DFT results

## TlRe3S4Cl2 in P-1
r²SCAN+rVV10 results
average volume per atom: 22 Å³ per atom

## CsAgWS4 in P21/m
r²SCAN+rVV10 results
average volume per atom: 28 Å³ per atom